First-principles data

Co3Te4 (C2/m) by r²SCAN -> mean Bader charge (Co) 0.23 e, mean Bader charge (Te) -0.17 e